Computed values

When C1 Cr2 Mo2 N3 (P3m1, no. 156) (+1% biaxial strain in the (10-10) plane) is calculated with r2SCAN meta-GGA (remark: doubtful), the calculated VBM–CBM gap is 0.00 eV.
We ran PBE+U on Co1 F6 Sr2 (Cmce, no. 64) and found that its average volume per atom is 15.6 Å^3/atom.
When rock-salt cesium chloride (at 3 GPa) is calculated with r2SCAN meta-GGA, the lattice parameter a is 6.678 angstrom, the crystal density is 3.756 g/cm³, the average nearest-neighbor distance ⟨dNN⟩ is 3.339 angstrom, the distance from chlorine to the closest atom in its first coordination shell is 3.339 angstrom, the d_max from Cl to its first coordination shell is 3.339 angstrom and the volume strain εV is -13.29 %. Experimentally, CsCl (halite type, Fm-3m) at ambient pressure has a density of 3.23 g/cm³ (high-temperature phase). Experimentally, CsCl (rock-salt, Fm-3m) at ambient pressure has a = 7.1 Å (high-temperature phase, above 445 C).
We ran DFT (PBEsol) on PdSe2 (Pa-3) and found that its mean density of states in a window of roughly ±0.4 eV centred on EF is 0.558 states/eV per atom.
When S4 Sn1 V1 (P3m1, no. 156) (-0.75% biaxial strain in the (0001) plane) is calculated with LDA+U, the magnetic moment is 0.17 μB/atom.
When Ir1 Na4 O6 Ru1 (C2, no. 5) (at 2 GPa) is calculated with PBE0@PBE, the calculated VBM–CBM gap is 1.62 eV.
We ran HSE06 hybrid DFT on As1 Cl1 Mg2 (R3m, no. 160) (+3% biaxial strain in the (0001) plane) and found that its calculated VBM–CBM gap is 0.68 eV.
We ran PET-MAD-S 1.6+D3(BJ) (machine-learned potential) on ordered BiSbS0.5Te2.5 (Pm, no. 6) (+4.5% uniaxial strain along [100]) and found that its average volume per atom is 32.7 Å^3/atom.